| formula | space group | theory | remark | mixing enthalpy with respect to P4/mmm K2NaScF6 and P4/mmm Cs2NaScF6 [meV/atom] |
|---|---|---|---|---|
| CsKNaScF6 | Pmmm, #47 | PET-MAD-S 1.6 (machine-learned potential) | doubtful: the cell and its end members may not have kept one structure | 2.584 |